When Ga on Si's site next to interstitial Na in alpha-quartz SiO2 (P3221) (charge +1, spin 1/2, about C1 symmetry, nucleus: Si with 4 O at 1.59 to 1.70 Å, 1.7 Å from the atom with the most spin) is calculated with HSE (remark: HSE06, which gave the structure, may spread the hole too far; the isotropic part lacks core polarization), the smallest-magnitude principal value of the ²⁹Si hyperfine tensor is 28.2 MHz, the ²⁹Si hyperfine parameter A2 (principal values ordered by magnitude) is 29.7 MHz and the largest-magnitude principal value of the ²⁹Si hyperfine tensor is 30.6 MHz. When a Mo dopant on a Si site (Mo_Si) in β-carborundum (3C polytype, charge 0, spin 1, about Td symmetry, nucleus: Si with 4 C at 1.88 to 1.89 Å, 5.34 Å from the atom with the most spin, mean of 12 alike) is calculated with HSE (remark: the isotropic part lacks core polarization), the smallest-magnitude principal value of the ²⁹Si hyperfine tensor is -0.70 MHz, the ²⁹Si hyperfine parameter A2 (principal values ordered by magnitude) is -0.71 MHz and the largest-magnitude principal value of the ²⁹Si hyperfine tensor is -0.99 MHz.